First-principles data

Task: estimate the MACE-MPA-0 (machine-learned potential) result for SnInNb6 (space group Pm-3, no. 200).
Answer: G_VRH 61.90 GPa, E_VRH 158.8 GPa, elastic stiffness coefficient c11 203.8 GPa, elastic stiffness coefficient c12 81.14 GPa, elastic stiffness coefficient c44 62.30 GPa and Hill-averaged Poisson ratio 0.283

Task: estimate the LDA result for OsSe2 (space group Pnnm).
Answer: G_VRH 103.1 GPa and E_VRH 257.5 GPa

Q: What does r²SCAN+rVV10 give for 2H-WTe2?
A: The G_VRH is 32.52 GPa, the E_VRH is 76.90 GPa, the elastic stiffness coefficient c11 is 139.5 GPa, the elastic stiffness coefficient c12 is 26.80 GPa and the elastic stiffness coefficient c13 is 11.14 GPa.
In experiments on WTe2 (Pmn21), the Young's modulus is 149.1 GPa (monolayer).

Q: What does vdW-DF2 give for B2NP (space group P-6m2)?
A: The G_VRH is 34.42 GPa, the E_VRH is 90.36 GPa, the elastic stiffness coefficient c11 is 369.4 GPa, the elastic stiffness coefficient c12 is 209.7 GPa and the elastic stiffness coefficient c13 is -6.95 GPa.